Q: What does DFT (r2SCAN) give for NaB3H8 (space group Pmn21, #31)?
A: The refractive indices for light polarised (along a) is 1.683, the refractive indices for light polarised (along b) is 1.651 and the refractive indices for light polarised (along c) is 1.614.

Q: What does DFT (r2SCAN) give for ZnMoTeO6 (space group P21212)?
A: The refractive indices for light polarised (along a) is 2.206, the refractive indices for light polarised (along b) is 2.256 and the refractive indices for light polarised (along c) is 1.972.

Task: estimate the DFT (r2SCAN) result for GaSc3O6 (space group Cmc21, #36).
Answer: refractive indices for light polarised (along a) 2.087, refractive indices for light polarised (along b) 2.070 and refractive indices for light polarised (along c) 2.121

Task: estimate the DFT (r2SCAN) result for LiAsSe2 (space group Cc, #9).
Answer: refractive indices for light polarised (at θ = 59° from z and φ = 0° from x) 2.647, refractive indices for light polarised (along b) 3.206 and refractive indices for light polarised (at θ = 31° from z and φ = 180° from x) 3.304

Task: estimate the r²SCAN and r²SCAN+rVV10 result for BiMg3Sb (space group P3m1, #156).
Answer: refractive indices for light polarised (across c) 3.495 and refractive indices for light polarised (along c) 3.740

Task: estimate the DFT (r2SCAN) result for TiZr3Ba4O12 (space group I4mm, #107).
Answer: refractive indices for light polarised (across c) 2.187 and refractive indices for light polarised (along c) 2.176

Task: estimate the DFT (r2SCAN) result for Cd2Si2AsP3 (space group C2, #5).
Answer: refractive indices for light polarised (at θ = 72° from z and φ = 0° from x) 3.135, refractive indices for light polarised (along b) 3.175 and refractive indices for light polarised (at θ = 18° from z and φ = 180° from x) 3.183

Task: estimate the DFT (r2SCAN) result for NbLa3O7 (space group C2221, #20).
Answer: refractive indices for light polarised (along a) 2.143, refractive indices for light polarised (along b) 2.153 and refractive indices for light polarised (along c) 2.134

Task: estimate the DFT (r2SCAN) result for Ga2Se2S (space group Cc, #9).
Answer: refractive indices for light polarised (at θ = 67° from z and φ = 0° from x) 2.446, refractive indices for light polarised (along b) 2.483 and refractive indices for light polarised (at θ = 23° from z and φ = 180° from x) 2.546

Q: What does DFT (r2SCAN) give for AlPt2Ti2Sb (space group I-42d, #122)?
A: The refractive indices for light polarised (across c) is 4.269 and the refractive indices for light polarised (along c) is 4.280.

Q: What does DFT (r2SCAN) give for CaAu2GeS4 (space group I222)?
A: The refractive indices for light polarised (along a) is 2.657, the refractive indices for light polarised (along b) is 2.413 and the refractive indices for light polarised (along c) is 2.432.

Task: estimate the DFT (r2SCAN) result for VAlO4 (space group P63mc, #186).
Answer: refractive indices for light polarised (across c) 1.562 and refractive indices for light polarised (along c) 1.566